{"formula": "AlAsGa₃P₃", "sg": "Cm", "xc": "PET-OMAD-S (machine-learned potential)", "E_f [eV atom⁻¹]": -0.42}
{"formula": "As₂BaCu₄", "sg": "Cmmm", "case": "(100)-plane biaxial strain: +2.4%, cell clamped out of plane", "xc": "GGA-PBEsol", "lowest optical phonon frequency at Γ (imaginary shown as negative) [cm^-1]": 15.51}
{"formula": "AsBaBiO₆Sr", "sg": "R3", "xc": "HSE", "lowest optical phonon frequency at Γ (imaginary shown as negative) [cm^-1]": 46.78}
{"formula": "FeV₂Zn₅", "sg": "C222", "case": "keeping the V₂AlZn₅ lattice", "xc": "GGA-PBEsol", "remark": "doubtful; without LO-TO splitting", "ω_max(Γ) [cm^-1]": 251}
{"formula": "SnGe6Si", "sg": "P3m1", "xc": "PET-OMat-S (machine-learned potential)", "atomic volume [Å3/atom]": 24.9}
{"formula": "Ag₂CdSe₃SiTe", "sg": "Cm", "case": "-1.5% isotropic strain within the (100) plane", "xc": "HSE", "remark": "without LO-TO splitting", "ω_max(Γ) [cm^-1]": 418}
{"formula": "C₂FHf₃", "sg": "P3̄m1", "xc": "GGA-PBEsol", "remark": "without LO-TO splitting", "ω_max(Γ) [cm^-1]": 631}
{"formula": "N₄TaTi₂Zr", "sg": "I4/mmm", "xc": "HSE", "E_f [eV atom⁻¹]": -1.58}